Simulation summary

## NiMnF₈ (nickel manganese fluoride) (space group Imm2)
r2SCAN+U results
formation energy: -1.92 eV/atom

## CsPaSe3 (space group P63/mmc)
r2SCAN+rVV10 results
formation energy: -1.62 eV/atom

## Cr₃F₇ (chromium fluoride) (space group P2₁/m)
r2SCAN+U results
formation energy: -2.81 eV/atom

## Pb₂SnF₆ (lead tin fluoride) (space group P4/nmm)
r2SCAN meta-GGA results
formation energy: -2.50 eV/atom

## BeHB2O4(OH) (space group P1)
r2SCAN0 results
formation energy: -2.17 eV/atom

## Ti₃O (titanium oxide) (space group P3̄1c)
r2SCAN meta-GGA results
formation energy: -1.52 eV/atom

## TlAg₅S₃ (thallium silver sulfide) (space group P6₃/mcm)
HSE06 hybrid DFT results
formation energy: -0.20 eV/atom

## RhPtAg2Cd4 (space group P4/mmm)
r2SCAN+rVV10 results
formation energy: -0.19 eV/atom

## NaInZr₂O₆ (sodium indium zirconium oxide) (space group R3̄)
r2SCAN+rVV10 results
formation energy: -2.86 eV/atom

## MgNi2Sn4 (space group I4/mcm)
r2SCAN+rVV10 results
formation energy: -0.05 eV/atom

## K₂Mo₄O₁₁ (potassium molybdenum oxide) (space group R3̄c)
r2SCAN meta-GGA results
formation energy: -2.10 eV/atom

## Ca3La8Ni8 (space group R-3m)
r2SCAN meta-GGA results
formation energy: -0.15 eV/atom